Calculated properties

Q: What does DSH give for CdInGaSe2Te2 (space group C2) (+1.2% uniaxial strain along [001])?
A: The calculated bandgap energy is 2.05 eV.

Task: estimate the DFT-PBEsol result for Co3Ni (space group Pm-3m) (at 1.5 GPa) (remark: without LO-TO splitting).
Answer: maximum zone-center phonon frequency (no LO-TO splitting) 264 cm^-1